Hf2 N3 Y2(31-1) surface [C2/m, #12]; r2SCAN; surface energy 1.32 J/m2